Within DFT-PBEsol, Sn3Pb5O12 [P1] is found to have an average volume per atom of 14.7 Å³/atom.